Crystal & System & Theory & Total IAO charge of the explicit outer hydration shell [e] \\
\hline
aqueous [Pb(C4H3O6)(H2O)2]⁻ & square pyramidal, singlet, ligand bound by 1 alcohol O, 1 alcohol OH and 1 carboxyl O, protonated at coordinated alcohol O; ligand, in any protonation state: L-tartrate & ωB97M-V/SMD//B3LYP-D4 with 12 explicit outer waters & -0.40 \\
Hf(C2O4)3(H2O)2²⁻ ion in water solution & square antiprismatic, singlet, ligand bound by 6 carboxyl O; ligand, in any protonation state: oxalate & ωB97M-V/SMD//B3LYP-D4 with 12 explicit outer waters & -0.14 \\